r2SCANh run on Li₄ZnO₃ (space group Cm) finished: theoretical Eg (direct) = 4.50 eV, ρ = 3.23 g/cm3